Simulation summary

* Sr₂Si₃O₈ (#14): DFT (r2SCAN) mass density 3.25 g cm⁻³, signed distance to the hull of all other phases (positive above) 74 meV per atom, atomization energy per atom 6.24 eV atom⁻¹
* NaZr₈TaC₈Sb₂ (#156): DFT (r2SCAN) mass density 7.06 g cm⁻³, signed distance to the hull of all other phases (positive above) 27 meV per atom, atomization energy per atom 6.92 eV atom⁻¹, D(E_F) 0.29 per eV per atom
* Zr₅Ge₂Si (#140): DFT (r2SCAN) mass density 6.75 g cm⁻³, signed distance to the hull of all other phases (positive above) 36 meV per atom, atomization energy per atom 5.95 eV atom⁻¹, D(E_F) 0.52 per eV per atom
* Ti₄Al₃Si₅ (#38): DFT (r2SCAN) mass density 3.89 g cm⁻³, signed distance to the hull of all other phases (positive above) 41 meV per atom, atomization energy per atom 4.92 eV atom⁻¹, D(E_F) 0.49 per eV per atom
* Si₂O₃Se (#8): r2SCAN+rVV10 mass density 2.82 g cm⁻³, signed distance to the hull of all other phases (positive above) 123 meV per atom, atomization energy per atom 5.77 eV atom⁻¹
* Sr₃Cu₃Mn₂O₄S₃ (#3): DFT (r2SCAN) mass density 5.13 g cm⁻³, signed distance to the hull of all other phases (positive above) 71 meV per atom, atomization energy per atom 4.68 eV atom⁻¹, D(E_F) 0.12 per eV per atom
* Y₂CuScO₆ (#2): DFT (r2SCAN) mass density 5.20 g cm⁻³, signed distance to the hull of all other phases (positive above) 40 meV per atom, atomization energy per atom 6.37 eV atom⁻¹
* Pb₈ThZr₆TcO₂₄ (#146): DFT (r2SCAN) mass density 8.36 g cm⁻³, atomization energy per atom 5.96 eV atom⁻¹